Computed values

DFT (PBEsol) predicts that AlGaCu2O4 (P-3m1, No. 164) has a static ε_r of 10.0.